Computed values

compound	system	method	Q$_{Bader}$(Lu), mean [e]	Q$_{Bader}$(Hf), mean [e]	Q$_{Bader}$(O), mean [e]
antipolar Pbca phase of HfO$_2$ with Lu substituted on 6.25% of the cation sites and 1.56% of the O sites vacant for charge compensation	Hf$_{30}$Lu$_2$O$_{63}$ SQS supercell, one configuration, matched to the polar phase's (001) plane at -2% biaxial strain, own lowest-energy orientation	r2SCAN+rVV10	2.20	2.73	-1.37